| compound | space group | case | method | remark | result |
|---|---|---|---|---|---|
| Mg<sub>2</sub>Sc<sub>2</sub>Pt<sub>3</sub> | R-3m | - | PBEsol | - | lowest optical phonon at the zone centre (negative if imaginary) 68.32 cm⁻¹; resistivity from phonons at 300 K (in the basal plane) 13.88 μΩ cm; resistivity from phonons at 300 K (along c) 18.47 μΩ cm; electron-phonon coupling constant λ 0.217; electrons' mean free path at 300 K 10.71 nm |
| Hf<sub>3</sub>MoRu<sub>2</sub> | P4/mmm | - | rMS-RPBEl | - | density of states within about 0.2 eV of the Fermi level 0.646 states/eV per atom |
| Ag3IrAu2 | P4/mmm | - | PET-OMAD-S (machine-learned potential) | - | lowest optical phonon at the zone centre (negative if imaginary) 42.71 cm⁻¹ |
| silver tetrachloroaurate | C2/c | (001) plane strained biaxially by -1% | rVV10 | without LO-TO splitting | highest zone-center phonon 323 cm-1 |
| Na<sub>2</sub>LiInBr<sub>2</sub>Cl<sub>4</sub> | P1 | +1.6% [100] uniaxial strain | r2SCAN+D3(BJ)-ATM | - | mean electronic relative permittivity 2.719; long-wavelength refractive index (mean over directions) 1.649 |
| Sr2PbSe3 | P-3m1 | - | vdW-DF3-opt1 | - | volume 29 Å³/atom |
| LaPt<sub>4</sub>Pd | P-6m2 | - | PBEsol | - | elastic constant C33 346.6 GPa; elastic constant C44 77.49 GPa; Drude plasma energy (mean over directions) 4.539 eV; Drude plasma energy (in the basal plane) 4.077 eV; Drude plasma energy (along c) 5.344 eV; resistivity times mean free path, ρλ (mean over directions) 11.81 10⁻¹⁶ Ω m² |
| Ti3TaCN3 | P4/mmm | - | SevenNet-l3i5 (machine-learned potential) | without LO-TO splitting | highest zone-center phonon 599 cm-1 |